Computed values

low-density a-InGaZnO4 (ρ = 5.24 g/cm³), Zn atom (bonded to 4 O; 3.69 Å from the defect) at an O vacancy (charge +2; the missing O was bonded to 1 In, 2 Ga and 1 Zn; nearest metals Ga at 1.9 Å, Ga at 2.0 Å, Zn at 2.1 Å, In at 2.5 Å and Zn at 3.7 Å) by LAK on r2SCAN geometries (remark: such values missed their lab check; a learned potential made the glass; includes a lasting rearrangement of the glass) → ⁶⁷Zn NMR quadrupolar coupling parameter C_Q 28.2 MHz